Calculated properties

formula  symmetry  functional  lowest optical-branch frequency at the BZ center (negative for an imaginary mode) [cm-1]  ε∞ (isotropic average)  directionally averaged long-wavelength refractive index  optical anisotropy Δn (ne − no)
FrGe2F5  I4/mmm  PBEsol  -291.7  3.716  1.928  -0.225